1. V2WMoTe8 (P3m1, No. 156): SCAN+rVV10 theoretical E_LUMO − E_HOMO 0.171 eV
2. W3MoS5Te3 (Cm), neutral W-on-Te antisite (site 3 of 3), 24-atom cell: r²SCAN+D3(BJ)-ATM (remark: doubtful: the moment doesn't fit the electron count, so bands are partly filled on this k-mesh) theoretical E_LUMO − E_HOMO 0.000 eV
3. silicon dioxide (P6_322, No. 182), H-for-O substitution (H(O)) (site 1 of 2), 1 out of 24: GW (G0W0 from r²SCAN) theoretical E_LUMO − E_HOMO 4.359 eV
4. CaGa2SiN4 (I-42m), neutral N interstitial, 32-atom cell: LDA theoretical E_LUMO − E_HOMO 0.415 eV